Within r2SCAN meta-GGA, orthorhombic Cs1 H2 Pd1 in Cmcm, orthorhombic is found to have a Vzz(Cs) of 7.26 ×10²¹ V/m², an EFG asymmetry (Cs) of 0.89, an unsigned quadrupole coupling constant (QCC) of Cs of 0.602 MHz, a highest NQR transition frequency for Cs of 0.118 MHz, a Vzz(Pd) of 18.0 ×10²¹ V/m² and an EFG asymmetry (Pd) of 0.67.
monoclinic Bi1 O9 Pu2 Rb3 in C2, monoclinic was studied in r²SCAN+U, where its Vzz(Bi) equals 34.4 ×10²¹ V/m², its EFG asymmetry (Bi) equals 0.98, its unsigned quadrupole coupling constant (QCC) of Bi equals 351 MHz and its highest NQR transition frequency for Bi equals 53.7 MHz.
Within r²SCAN+rVV10, orthorhombic Ba1 Cu1 Lu1 Se1 Te2 in Cmcm, orthorhombic is found to have a Vzz(Ba) of 1.29 ×10²¹ V/m², an EFG asymmetry (Ba) of 0.13, an unsigned quadrupole coupling constant (QCC) of Ba of 7.35 MHz, a highest NQR transition frequency for Ba of 3.68 MHz, a Vzz(Lu) of -1.73 ×10²¹ V/m² and an EFG asymmetry (Lu) of 0.11.
Within r²SCAN+U, orthorhombic F6 Fe1 Fr1 Ni1 in Imma, orthorhombic is found to have a Vzz(Fe) of 4.28 ×10²¹ V/m² and an EFG asymmetry (Fe) of 0.09.